We ran TDDFT on the F centre (PBE0, in an embedded cluster) on CaCs<sub>2</sub>F<sub>4</sub> (I4/mmm) and found that its mean F-center absorption energy (TDDFT) is 2.75 eV, its TD-DFT energy of the lowest component of the F-centre absorption band is 2.57 eV and its splitting of the F-center band components at the TD-DFT level is 0.55 eV. When InHf<sub>20</sub>C<sub>16</sub>Sb<sub>8</sub> (P-3m1) is calculated with r2SCAN+rVV10, the computed band gap is 0.0 eV. We ran r2SCAN on the (10-10) surface of BaCa2H5F (P-62m) and found that its E<sub>surf</sub> is 0.5 J/m². We ran r2SCAN on W2B (I4/m) and found that its formation energy is -0.3 eV per atom. In experiments on W2B (tetragonal C16 CuAl2-type, I4/mcm), the formation enthalpy is -65.3 kJ/mol (298 K).